First-principles data

1. Y₂SnC (yttrium tin carbide) (#166): GGA-PBEsol lowest optical phonon at the zone centre (negative if imaginary) 78.16 cm⁻¹
2. Sn₂ZrSe₆ (tin zirconium selenide) (#148): rVV10 lowest optical phonon at the zone centre (negative if imaginary) -26.33 cm⁻¹
3. ZrHf₂Se₄Te₂ (#156): rVV10 lowest optical phonon at the zone centre (negative if imaginary) 17.68 cm⁻¹
4. InGa₃Al₂As₆ (indium gallium aluminum arsenide) (#8): GGA-PBEsol lowest optical phonon at the zone centre (negative if imaginary) 43.29 cm⁻¹
5. Au₂BaSiO₃Se (#1): SevenNet-0 (machine-learned potential) lowest optical phonon at the zone centre (negative if imaginary) 39.08 cm⁻¹
6. Sn₅S₂Te₃ (#8): PET-OMat-S (machine-learned potential) lowest optical phonon at the zone centre (negative if imaginary) 34.20 cm⁻¹
7. InGa₂AlAs₄ (indium gallium aluminum arsenide) (#38), -1% axial strain in the [100] direction: GGA-PBEsol lowest optical phonon at the zone centre (negative if imaginary) 42.80 cm⁻¹
8. Al₆P₅As (#21): GGA-PBEsol lowest optical phonon at the zone centre (negative if imaginary) 107.3 cm⁻¹, mean electronic relative permittivity 8.516, mean lattice thermal conductivity at 300 K 39.41 W/(m K), mean lattice thermal conductivity at 300 K with a single isotope of each element 39.41 W/(m K), long-wavelength refractive index (mean over directions) 2.918